First-principles data

MACE-MPA-0 (machine-learned potential) gives Pt₂P₃N (P2₁, no. 4) (-1.5% [010] uniaxial strain) a lowest optical phonon frequency at Γ (imaginary shown as negative) of 91.86 cm-1.
r²SCAN predicts that RbKMgH4 (I4mm) (at 10 GPa) has a lowest optical phonon frequency at Γ (imaginary shown as negative) of 114.0 cm-1, an ε∞ (isotropic average) of 3.231, an isotropically averaged refractive index n(λ → ∞) of 1.798 and a linear birefringence (e-ray index minus o-ray index) of -0.019.
PBEsol predicts that β-molybdenum monoboride (+1.6% biaxial strain parallel to (001), zero out-of-plane strain) has a lowest optical phonon frequency at Γ (imaginary shown as negative) of 181.9 cm-1.
r2SCAN+D3(BJ) predicts that 2H-tantalum(IV) selenide (P6₃/mmc, no. 194) ([11̄00]–[0001] shear strain: +2.25%) has a lowest optical phonon frequency at Γ (imaginary shown as negative) of 17.01 cm-1.
HSE06+D3(BJ) gives tantalum disulphide (R3̄m, no. 166) (-2.4% biaxial strain parallel to (0001), zero out-of-plane strain) a lowest optical phonon frequency at Γ (imaginary shown as negative) of 249.3 cm-1.
PBEsol predicts that CuScTe₂ (I4̄2d, no. 122) has a lowest optical phonon frequency at Γ (imaginary shown as negative) of 38.99 cm-1.
PET-OMat-S (machine-learned potential) predicts that TiAl3-type VPt₃ (+0.75% [110] uniaxial strain) has a lowest optical phonon frequency at Γ (imaginary shown as negative) of 101.9 cm-1.
HSE06 gives ScAgZnAl (F4̄3m, no. 216) a lowest optical phonon frequency at Γ (imaginary shown as negative) of 120.1 cm-1.